DFT results

With rev-vdW-DF2, we obtain for CH<sub>3</sub>CH<sub>2</sub>CH adsorbed on Si-terminated IrSi(011) (axes b < a < c) a shortest interfacial C–Si bond, adsorbate C to surface Si of 1.85 angstrom, a shortest interfacial C–Ir bond, adsorbate C to surface Ir of 2.21 angstrom, a longest intra-adsorbate C-H bond length of 1.11 angstrom and a maximum C–C bond distance in the adsorbate of 1.53 angstrom. Calculations on Rh(CH<sub>2</sub>CHCH<sub>2</sub>)(CO)(ads) → Rh(CO)(ads) + CH<sub>2</sub>CHCH<sub>2</sub>(ads) on RhSi(011) with Si termination, MnP structure type, axes b < a < c with harmonic transition-state theory on optB88-vdW//rev-vdW-DF2 (remark: the same calculation in rev-vdW-DF2 missed its lab check on barriers; only an estimate, as no saddle converged) yield a base-10 logarithm of the forward reaction rate constant in s⁻¹ at 200 °C of 8.0, a base-10 logarithm of the forward reaction rate constant in s⁻¹ at 300 °C of 8.9, a base-10 logarithm of the forward reaction rate constant in s⁻¹ at 400 °C of 9.5 and a base-10 logarithm of the per-site reverse rate constant in s⁻¹ at 300 °C and unit coverages of 11.5. With transition-state theory on optB88-vdW//r2SCAN+rVV10, we obtain for the reaction [C2H3O2]* + MoO2Cl2 → Cl* + [C2H3O2]MoO2Cl at a full inhibitor layer of acetic acid (bound by AcOH + OH* → C2H3O2* + H2O; 3.4 per nm²) on amorphous WO<sub>3</sub> with 4.1 OH/nm² (model of the native oxide on W) (1.46 nm² surface unit cell, gas-phase pressure of 10 Pa) (remark: not checked against measurements; one patch of a glass that a learned potential made; with estimated vibrations) a log10 of the net rate per site in s⁻¹ at 250 °C, for this reaction in the absence of competing ones of -12.7, a log10 of the net rate per site in s⁻¹ at 400 °C, for this reaction in the absence of competing ones of -10.1 and a log10 of the net rate per site in s⁻¹ at 550 °C, for this reaction in the absence of competing ones of -8.3. With r2SCAN+rVV10, we obtain for one NO molecule in B/P co-doped amorphous silica (3 B and 2 P per 14 Si, Si<sub>28</sub>B<sub>6</sub>P<sub>4</sub>O<sub>75</sub> supercell) (lowest-energy interstitial site of one cell, centre 3 Å from the nearest pristine host atom, shortest nonbonded contact O···O 2.86 Å, static configuration) (remark: the glass is a bond-switching model; the search can miss sites where the gas takes an electron or reacts) a net molecular charge (Bader) of -0.02 e, a molecular spin population as a fraction of that of the isolated molecule of 0.97, a bond length of the molecule of 1.164 angstrom, a largest atomic displacement u<sub>max</sub> (glass atoms only) of 0.05 angstrom and a glass strain energy of 0.01 eV. With r2SCAN-D4//ωB97X-D3(BJ), we obtain for gaseous InH3(OH2) (name: aquatrihydridoindium) (remark: not checked against measurements) a vertical ionisation energy (VIE) of 9.62 eV, an adiabatic IP (cation fragments into a weakly bound complex) of 8.70 eV, an adiabatic EA with the anion optimized to a complex of weakly interacting fragments of 0.60 eV and a VDE of the anion (dissociated into weakly bound fragments) of 1.76 eV. Calculations on the reaction [C4H9O3P]H* + Hf(MeCp)2Me(OMe) → [C4H9O3P]Hf(MeCp)2(OMe)* + CH4 (Hf(MeCp)2Me(OMe) = methoxo(methyl)bis(methylcyclopentadienyl)hafnium) at a full inhibitor layer of butylphosphonic acid (bound by BuPO3H2 + OH* → PC4H10O3* + H2O; 3.4 per nm²), less one molecule per cell, on amorphous SiO2 with 4.1 OH per nm² (1.45 nm² cell, gas at 10 Pa) with transition-state theory on optB88-vdW//r2SCAN+rVV10 (remark: not checked against measurements; from a constrained structure, not a true saddle; one patch of a glass that a learned potential made; the slab has a lower form; the true top may be higher; with estimated vibrations) yield a log10 of the net rate per site in s⁻¹ at 150 °C, for this reaction in the absence of competing ones of 2.7, a log10 of the net rate per site in s⁻¹ at 250 °C, for this reaction in the absence of competing ones of 1.5 and a log10 of the net rate per site in s⁻¹ at 350 °C, for this reaction in the absence of competing ones of 0.7. Calculations on the reaction butanal → butanal* (bound by its C and its O) on hydroxylated monoclinic ZrO<sub>2</sub> (-111) surface with a bridging OH density of 4.5 nm⁻² (1.33 nm² surface unit cell, gas-phase pressure of 10 Pa) with transition-state theory on optB88-vdW//r2SCAN+rVV10 (remark: r2SCAN+rVV10 missed its lab check on sticking probabilities; includes a rearrangement of the surface; with estimated vibrations) yield a decadic logarithm of the rate coefficient in s⁻¹ for reaction out of the adsorbed state at 250 °C of 10.9. Calculations on an O atom (neighbours Ga at 1.87 Å (which has 4 O), Ga at 1.90 Å (3 O), In at 2.17 Å (6 O); 3.35 Å from the defect) at an O vacancy holding one H (charge 0; as H on metal; the missing O was bonded to 2 Ga and 1 Zn; nearest metals Ga at 1.7 Å, Ga at 2.0 Å, Zn at 2.2 Å, Ga at 3.3 Å and Ga at 3.3 Å) in amorphous In-Ga-Zn-O (In:Ga:Zn = 1:4:1) with HSE06 on r2SCAN geometries (remark: not checked against measurements; a learned potential made the glass; it may ionize in a larger cell; this form is never the stable one in HSE06) yield a ¹⁷O isotropic hyperfine coupling constant of -101 MHz, a principal ¹⁷O HFCC (smallest in magnitude) of -88.0 MHz, a ¹⁷O hyperfine principal value (intermediate in magnitude) of -89.0 MHz and a ¹⁷O hyperfine tensor eigenvalue of greatest magnitude of -128 MHz.